First-principles data

HSE06 on r²SCAN geometries predicts that a Zn atom (bonded to 4 O; 3.21 Å from the defect) at an O vacancy holding one H (charge -1; as H on metal; the missing O was bonded to 1 Ga and 3 Zn; nearest metals Zn at 1.8 Å, Zn at 1.9 Å, Zn at 1.9 Å, Ga at 2.3 Å and Zn at 3.2 Å) in gallium zinc oxide (amorphous, 1 Ga per 2 Zn) (remark: such values missed their lab check; a learned potential made the glass; metals trap two of the electrons, and in HSE06 such forms are almost never as stable as charge +1) has a quadrupole coupling C_Q of ⁶⁷Zn of -31.6 MHz.